Calculated properties

Calculations on GaInO3 in C2/m with DFT-PBE yield a mean electron effective mass of 0.18 m_e.